First-principles data

NbAs (I4$_{1}$md, no. 109), freestanding (001) thin film (t = 2.36 nm), 16 atomic layers, unlike faces with the top one Nb-terminated, 300 K, current along the less conductive in-plane <100> axis / PBEsol on rescaled r²SCAN geometries (remark: not checked against measurements) / Sharvin conductance per width G$_{Sh}$/W at a Fermi-level offset of -0.2 eV 11.5 G₀/nm / Sharvin conductance per width G$_{Sh}$/W at a Fermi-level offset of -0.1 eV 10.2 G₀/nm / Sharvin conductance per width G$_{Sh}$/W at a Fermi-level offset of +0.1 eV 6.13 G₀/nm / Sharvin conductance per width G$_{Sh}$/W at a Fermi-level offset of +0.2 eV 5.25 G₀/nm
CoAl (Pm-3m, no. 221), freestanding (110) thin film (t = 3.99 nm), 20 atomic layers, 300 K, current along [001] / r²SCAN on rescaled PBEsol geometries (remark: not checked against measurements) / Sharvin conductance per unit width 23.2 G₀/nm / ballistic conductance per unit cross-sectional area 0.450 ×10¹⁵ S/m² / Sharvin conductance per unit area relative to the bulk value 1.08 / conductivity relative to bulk at the same constant relaxation time 0.854
Ir (Fm-3m, no. 225), freestanding (110) thin film (t = 0.95 nm), 7 atomic layers, 300 K, current along [1-10] / r²SCAN (remark: not checked against measurements) / Sharvin conductance per unit width 20.4 G₀/nm / ballistic conductance per unit cross-sectional area 1.65 ×10¹⁵ S/m² / Sharvin conductance per unit area relative to the bulk value 0.825 / conductivity relative to bulk at the same constant relaxation time 0.555
TiN (Fm-3m), free-standing 0.21 nm thick (100) film, 1 atomic layer, 300 K, current along [001] / r²SCAN (remark: not checked against measurements; magnetic here, unlike the bulk, perhaps spuriously; another spin state competes) / Sharvin conductance per width G$_{Sh}$/W at a Fermi-level offset of -0.2 eV 1.48 G₀/nm / Sharvin conductance per width G$_{Sh}$/W at a Fermi-level offset of -0.1 eV 1.32 G₀/nm / Sharvin conductance per width G$_{Sh}$/W at a Fermi-level offset of +0.1 eV 0.767 G₀/nm / Sharvin conductance per width G$_{Sh}$/W at a Fermi-level offset of +0.2 eV 0.807 G₀/nm
Mo (Im-3m), free-standing 0.46 nm thick (111) film, 5 atomic layers, 300 K, current along [1-21] / RPBE on rescaled r²SCAN geometries (remark: not checked against measurements; very sensitive to the Fermi level) / Sharvin conductance per unit width 1.53 G₀/nm / ballistic conductance per unit cross-sectional area 0.258 ×10¹⁵ S/m² / Sharvin conductance per unit area relative to the bulk value 0.214 / conductivity relative to bulk at the same constant relaxation time 0.0693
Ta (Im-3m, no. 229), freestanding (110) thin film (t = 1.17 nm), 5 atomic layers, with 6.5 N atoms/nm² adsorbed in an ordered layer on the top face, 300 K, current along [001] / r²SCAN (remark: not checked against measurements) / Sharvin conductance per unit width 20.4 G₀/nm / ballistic conductance per unit cross-sectional area 1.35 ×10¹⁵ S/m² / Sharvin conductance per unit area relative to the bulk value 0.765 / conductivity relative to bulk at the same constant relaxation time 0.617 / ballistic conductance normalized to the clean-film value in the same crystallographic direction 0.873
MoSi$_{2}$ (I4/mmm, no. 139), freestanding (101) thin film (t = 1.78 nm), 18 atomic layers, both faces Si-terminated and cut 0.99 Å above the next Mo layer, 300 K, current along [1-1-1] / RPBE on rescaled r²SCAN geometries (remark: not checked against measurements) / Sharvin conductance per unit width 6.98 G₀/nm / ballistic conductance per unit cross-sectional area 0.301 ×10¹⁵ S/m² / Sharvin conductance per unit area relative to the bulk value 2.07 / conductivity relative to bulk at the same constant relaxation time 1.15
Ru (P6$_{3}$/mmc, no. 194), freestanding (0001) thin film (t = 0.64 nm), 3 atomic layers, with 7.9 N atoms/nm² adsorbed in an ordered layer on the top face, 300 K, current along [11-20] / PBEsol on rescaled r²SCAN geometries (remark: not checked against measurements) / Sharvin conductance per unit width 11.5 G₀/nm / ballistic conductance per unit cross-sectional area 1.40 ×10¹⁵ S/m² / Sharvin conductance per unit area relative to the bulk value 0.953 / conductivity relative to bulk at the same constant relaxation time 0.547 / ballistic conductance normalized to the clean-film value in the same crystallographic direction 0.846
NiAl (Pm-3m, no. 221), freestanding (110) thin film (t = 1.21 nm), 6 atomic layers, with 8.6 H atoms/nm² adsorbed in an ordered layer on the top face, 300 K, current along [001] / r²SCAN (remark: not checked against measurements) / Sharvin conductance per unit width 12.2 G₀/nm / ballistic conductance per unit cross-sectional area 0.779 ×10¹⁵ S/m² / Sharvin conductance per unit area relative to the bulk value 0.789 / conductivity relative to bulk at the same constant relaxation time 0.605 / ballistic conductance normalized to the clean-film value in the same crystallographic direction 0.781
Cu (Fm-3m), free-standing 3.92 nm thick (111) film, 19 atomic layers, 300 K, current along [10-1] / PBEsol on rescaled r²SCAN geometries (remark: not checked against measurements) / Sharvin conductance per width G$_{Sh}$/W at a Fermi-level offset of -0.2 eV 58.1 G₀/nm / Sharvin conductance per width G$_{Sh}$/W at a Fermi-level offset of -0.1 eV 58.6 G₀/nm / Sharvin conductance per width G$_{Sh}$/W at a Fermi-level offset of +0.1 eV 59.4 G₀/nm / Sharvin conductance per width G$_{Sh}$/W at a Fermi-level offset of +0.2 eV 59.5 G₀/nm
CuAl$_{2}$ (I4/mcm, no. 140), freestanding (110) thin film (t = 1.84 nm), 17 atomic layers, both faces Al-terminated and cut 1.35 Å above the next Al layer, with 4.9 O atoms/nm² adsorbed in an ordered layer on the top face, 300 K, current along [1-1-1] / RPBE on rescaled r²SCAN geometries (remark: not checked against measurements) / Sharvin conductance per unit width 13.8 G₀/nm / ballistic conductance per unit cross-sectional area 0.572 ×10¹⁵ S/m² / Sharvin conductance per unit area relative to the bulk value 0.589 / conductivity relative to bulk at the same constant relaxation time 0.385 / ballistic conductance normalized to the clean-film value in the same crystallographic direction 0.711
PtAl (P2$_{1}$3, no. 198), freestanding (100) thin film (t = 2.19 nm), 18 atomic layers, both faces Al/Pt-terminated and cut 0.92 Å above the next Al/Pt layer, 300 K, current along the less conductive in-plane <100> axis / r²SCAN (remark: not checked against measurements) / Sharvin conductance per unit width 5.42 G₀/nm / ballistic conductance per unit cross-sectional area 0.191 ×10¹⁵ S/m² / Sharvin conductance per unit area relative to the bulk value 0.946 / conductivity relative to bulk at the same constant relaxation time 0.881
Rh (Fm-3m), free-standing 0.76 nm thick (100) film, 4 atomic layers, 300 K, current along [011] / RPBE on rescaled r²SCAN geometries (remark: not checked against measurements; functionals differ widely on its moments) / Sharvin conductance per width G$_{Sh}$/W at a Fermi-level offset of -0.2 eV 20.7 G₀/nm / Sharvin conductance per width G$_{Sh}$/W at a Fermi-level offset of -0.1 eV 21.5 G₀/nm / Sharvin conductance per width G$_{Sh}$/W at a Fermi-level offset of +0.1 eV 18.7 G₀/nm / Sharvin conductance per width G$_{Sh}$/W at a Fermi-level offset of +0.2 eV 16.7 G₀/nm
TiSi$_{2}$ (Fddd, no. 70), freestanding (010) thin film (t = 0.41 nm), with a the shortest axis and c the longest, 6 atomic layers, both faces Si-terminated and cut 0.72 Å above the next Ti layer, 300 K, current along [100] / r²SCAN (remark: not checked against measurements; partly reconstructed from the ideal cut; very sensitive to the Fermi level) / Sharvin conductance per width G$_{Sh}$/W at a Fermi-level offset of -0.2 eV 1.47 G₀/nm / Sharvin conductance per width G$_{Sh}$/W at a Fermi-level offset of -0.1 eV 1.23 G₀/nm / Sharvin conductance per width G$_{Sh}$/W at a Fermi-level offset of +0.1 eV 2.08 G₀/nm / Sharvin conductance per width G$_{Sh}$/W at a Fermi-level offset of +0.2 eV 2.91 G₀/nm
Al (Fm-3m, no. 225), freestanding (111) thin film (t = 0.69 nm), 3 atomic layers, with 7.3 H atoms/nm² adsorbed in an ordered layer on the top face, 300 K, current along [10-1] / r²SCAN (remark: not checked against measurements; the adsorbed layer is unstable against desorbing as molecules) / Sharvin conductance per unit width 7.77 G₀/nm / ballistic conductance per unit cross-sectional area 0.872 ×10¹⁵ S/m² / Sharvin conductance per unit area relative to the bulk value 0.635 / conductivity relative to bulk at the same constant relaxation time 0.399 / ballistic conductance normalized to the clean-film value in the same crystallographic direction 0.729
Au (Fm-3m, no. 225), freestanding (100) thin film (t = 1.24 nm), 6 atomic layers, 300 K, current along [011] / PBEsol + non-self-consistent spin-orbit coupling on rescaled r²SCAN geometries (remark: not checked against measurements) / Sharvin conductance per width G$_{Sh}$/W at a Fermi-level offset of -0.2 eV 13.5 G₀/nm / Sharvin conductance per width G$_{Sh}$/W at a Fermi-level offset of -0.1 eV 13.5 G₀/nm / Sharvin conductance per width G$_{Sh}$/W at a Fermi-level offset of +0.1 eV 13.4 G₀/nm / Sharvin conductance per width G$_{Sh}$/W at a Fermi-level offset of +0.2 eV 13.9 G₀/nm
CoSi$_{2}$ (Fm-3m, no. 225), freestanding (110) thin film (t = 0.75 nm), 4 atomic layers, with 5 N atoms/nm² adsorbed in an ordered layer on the top face, 300 K, current along [001] / r²SCAN (remark: not checked against measurements) / Sharvin conductance per width G$_{Sh}$/W at a Fermi-level offset of -0.2 eV 4.57 G₀/nm / Sharvin conductance per width G$_{Sh}$/W at a Fermi-level offset of -0.1 eV 5.02 G₀/nm / Sharvin conductance per width G$_{Sh}$/W at a Fermi-level offset of +0.1 eV 4.36 G₀/nm / Sharvin conductance per width G$_{Sh}$/W at a Fermi-level offset of +0.2 eV 4.27 G₀/nm
RuAl (Pm-3m, no. 221), freestanding (100) thin film (t = 1.04 nm), 7 atomic layers, both faces Al-terminated, with 5.6 Cl atoms/nm² adsorbed in an ordered layer on the top face, 300 K, current along [011] / r²SCAN (remark: not checked against measurements) / Sharvin conductance per unit width 10.4 G₀/nm / ballistic conductance per unit cross-sectional area 0.773 ×10¹⁵ S/m² / Sharvin conductance per unit area relative to the bulk value 0.568 / conductivity relative to bulk at the same constant relaxation time 0.500 / ballistic conductance normalized to the clean-film value in the same crystallographic direction 1.04
NiSi (Pnma, no. 62), freestanding (010) thin film (t = 1.17 nm), 7 atomic layers, with 3.5 H atoms/nm² adsorbed in an ordered layer on the top face, 300 K, current along [100] / r²SCAN (remark: not checked against measurements) / Sharvin conductance per width G$_{Sh}$/W at a Fermi-level offset of -0.2 eV 6.84 G₀/nm / Sharvin conductance per width G$_{Sh}$/W at a Fermi-level offset of -0.1 eV 7.45 G₀/nm / Sharvin conductance per width G$_{Sh}$/W at a Fermi-level offset of +0.1 eV 8.11 G₀/nm / Sharvin conductance per width G$_{Sh}$/W at a Fermi-level offset of +0.2 eV 8.02 G₀/nm
RhAl (Pm-3m, no. 221), freestanding (110) thin film (t = 1.05 nm), 5 atomic layers, with 8 Cl atoms/nm² adsorbed in an ordered layer on the top face, 300 K, current along [1-10] / r²SCAN (remark: not checked against measurements; the adsorbed atoms are so close that they probably repel and overlap) / Sharvin conductance per width G$_{Sh}$/W at a Fermi-level offset of -0.2 eV 5.35 G₀/nm / Sharvin conductance per width G$_{Sh}$/W at a Fermi-level offset of -0.1 eV 5.18 G₀/nm / Sharvin conductance per width G$_{Sh}$/W at a Fermi-level offset of +0.1 eV 4.46 G₀/nm / Sharvin conductance per width G$_{Sh}$/W at a Fermi-level offset of +0.2 eV 4.30 G₀/nm
NbP (I4$_{1}$md, no. 109), freestanding (112) thin film (t = 0.66 nm), 6 atomic layers, unlike faces with the top one Nb-terminated, 300 K, current along [1-10] / r²SCAN (remark: not checked against measurements; magnetic here, unlike the bulk, perhaps spuriously; functionals differ widely on its moments) / Sharvin conductance per unit width 1.21 G₀/nm / ballistic conductance per unit cross-sectional area 0.143 ×10¹⁵ S/m² / Sharvin conductance per unit area relative to the bulk value 2.16 / conductivity relative to bulk at the same constant relaxation time 0.730 / G↑/(G↑ + G↓) in the ballistic limit (↑ = majority spin) 62 %
Pt (Fm-3m, no. 225), freestanding (110) thin film (t = 0.42 nm), 3 atomic layers, 300 K, current along [1-10] / r²SCAN on rescaled PBEsol geometries (remark: not checked against measurements) / Sharvin conductance per unit width 8.86 G₀/nm / ballistic conductance per unit cross-sectional area 1.64 ×10¹⁵ S/m² / Sharvin conductance per unit area relative to the bulk value 0.807 / conductivity relative to bulk at the same constant relaxation time 0.944 / G↑/(G↑ + G↓) in the ballistic limit (↑ = majority spin) 45 %
WC (P-6m2, no. 187), freestanding (10-10) thin film (t = 1.26 nm), 10 atomic layers, unlike faces with the top one C-terminated, 300 K, current along [0001] / PBEsol on rescaled r²SCAN geometries (remark: not checked against measurements; functionals differ widely on its moments) / Sharvin conductance per unit width 10.6 G₀/nm / ballistic conductance per unit cross-sectional area 0.656 ×10¹⁵ S/m² / Sharvin conductance per unit area relative to the bulk value 2.68 / conductivity relative to bulk at the same constant relaxation time 2.09
MoP (P-6m2, no. 187), freestanding (0001) thin film (t = 1.11 nm), 7 atomic layers, both faces Mo-terminated, with 5.5 N atoms/nm² adsorbed in an ordered layer on the top face, 300 K, current along [1-100] / r²SCAN (remark: not checked against measurements) / Sharvin conductance per unit width 6.62 G₀/nm / ballistic conductance per unit cross-sectional area 0.461 ×10¹⁵ S/m² / Sharvin conductance per unit area relative to the bulk value 0.777 / conductivity relative to bulk at the same constant relaxation time 0.340 / ballistic conductance normalized to the clean-film value in the same crystallographic direction 0.798